First-principles data

PtGe2 (platinum digermanide) [Pnnm], (001) surface, 5.8 Å thick by DFT (PBE) -> WF 4.60 eV